First-principles data

[PBEsol] CsRbCl2 (P4/mmm), Se substituting for Cl, 1 in 16: net spin moment of the cell = 0.998 μB
[PBEsol+D3(BJ)] Sr2H2ClBr (No. 99), neutral interstitial Br (Br_i), periodic cell with 24 atoms: net spin moment of the cell = 1 μB, largest spin moment on one atom = 0.209 μB
[PBEsol+D3] KLiTe (P4/nmm), neutral Li-on-Te antisite, under +1.5% of biaxial strain in the (001) plane, 24-atom cell: net spin moment of the cell = 1 μB, largest spin moment on one atom = 0.038 μB
[PBEsol] cotunnite-type SrH2 (No. 62), substitutional K on the Sr site (KSr), 1/8 substitution (remark: doubtful): net spin moment of the cell = 0.256 μB, largest spin moment on one atom = 0.012 μB
[PBEsol] ordered Ge1.5Si1.5N4 (No. 146), substitutional C on the N site (CN) (next to 3 Si), 1/16 substitution: net spin moment of the cell = 1 μB, largest spin moment on one atom = 0.374 μB
[r²SCAN+rVV10] Zn3Cd2MgO6 (No. 5), neutral vacancy on the Zn sublattice (VZn) (site 1 of 2), periodic cell with 36 atoms: net spin moment of the cell = 2 μB, largest spin moment on one atom = 0.289 μB
[r2SCAN] Mo3WSeTe7 (No. 156), neutral antisite W on the Te sublattice (WTe) (site 5 of 7), periodic cell with 36 atoms (remark: doubtful): net spin moment of the cell = 0.366 μB, largest spin moment on one atom = 0.074 μB
[PBE+D3(BJ)] BiSb3Se2Te4 (No. 160), substitutional Mg on the Sb site (MgSb) (site 2 of 3), with 16.7% magnesium (remark: doubtful): net spin moment of the cell = 0.186 μB, largest spin moment on one atom = 0.025 μB